Simulation summary

compound & space group & case & functional & remark & result \\
\hline
CoSi2 & Fm-3m & interstitial Nb next to a vacancy of Co, in a hole beside the vacant site & RPBE + defect scattering theory & not checked against measurements & Δρ$_{0}$/c in the dilute limit 20.2 μΩ cm per at.% \\
scandium trialuminide & Pm-3m & $\mathrm{Va_{Sc}}$-$\mathrm{B_{i}}$ complex & r2SCAN + defect scattering theory & not checked against measurements & Δρ$_{0}$/c in the dilute limit 21.1 μΩ cm per at.% \\
tantalum trialuminide & I4/mmm & $\mathrm{Va_{Al}}$-$\mathrm{C_{i}}$ complex, vacancy on the 4d Al site, D022 structure & PBEsol + defect scattering theory & not checked against measurements; only the initial slope, as a whole at.% may add far less; spin-orbit coupling would change it & average residual resistivity per at.% over crystal directions, dilute limit 86.4 μΩ cm per at.% \\
hafnium disilicide & Cmcm & $\mathrm{Va_{Si}}$-$\mathrm{O_{i}}$ complex, vacancy on the 4c Si site whose nearest neighbor is Si at 2.58 Å & r2SCAN + defect scattering theory & not checked against measurements & average residual resistivity per at.% over crystal directions, dilute limit 52.6 μΩ cm per at.%; a-axis residual resistivity per atomic percent in the dilute limit 28.9 μΩ cm per at.%; specific residual resistivity along the b axis (dilute limit) 100 μΩ cm per at.%; dilute-limit defect resistivity per at.% for current along c 28.9 μΩ cm per at.% \\
Al8Mo3 & C2/m & interstitial C next to a vacancy of Al, vacancy on the 4i Al site whose nearest neighbor is Al at 2.68 Å, cell with β = 101° & RPBE + defect scattering theory & not checked against measurements; only the initial slope, as a whole at.% may add far less; may not be converged with the cell's size & average residual resistivity per at.% over crystal directions, dilute limit 7130 μΩ cm per at.% \\
Zr2Si & I4/mcm & interstitial O next to a vacancy of Zr & r2SCAN + defect scattering theory & not checked against measurements & average residual resistivity per at.% over crystal directions, dilute limit 75.7 μΩ cm per at.%; a-axis residual resistivity per atomic percent in the dilute limit 98.0 μΩ cm per at.%; dilute-limit defect resistivity per at.% for current along c 31.1 μΩ cm per at.% \\
lithium aluminide & Fd-3m & $\mathrm{Va_{Li}}$-$\mathrm{N_{i}}$ complex & LAK + defect scattering theory & not checked against measurements; only metastable, as the same atoms are lower as a pair & Δρ$_{0}$/c in the dilute limit 322 μΩ cm per at.% \\
Al$_{2}$La & Fd-3m & $\mathrm{Va_{La}}$-$\mathrm{N_{i}}$ complex & PBEsol + defect scattering theory & not checked against measurements & Δρ$_{0}$/c in the dilute limit 51.8 μΩ cm per at.% \\